DFT results

* clean Si-Co-Si trilayer-terminated CoSi$_2$(111), surface Co atom (bonded to 7 Si, and to I of the adsorbate; 0.5 Å below the adsorbate-free surface's top heavy atom; one of 2 alike) beside intact adsorbed TiI4, coverage 0.91 per nm²: RPBE ΔSCF on r2SCAN+rVV10 geometries (remark: its lab check passed, but had no case like this; partly dissociated, with a bond stretched by over 18%; its calibration, in a metal, may not carry over; at best metastable, as a reacted form is lower) BE(Co 2p3/2) relative to the Fermi edge with single-line experimental calibration 778.38 eV
* bare Co(0001), surface Co atom (bonded to 9 Co, and to C and Al of the adsorbate; 0.1 Å above the adsorbate-free surface's top heavy atom) beside intact adsorbed AlMe2Cl, coverage 1.19 per nm²: RPBE ΔSCF on r2SCAN+rVV10 geometries (remark: its lab check passed, but had no case like this; partly dissociated, with a bond stretched by over 18%; its calibration, in a metal, may not carry over; at best metastable, as a reacted form is lower; about the mean of a spin-split line) BE(Co 2p3/2) relative to the Fermi edge with single-line experimental calibration 778.28 eV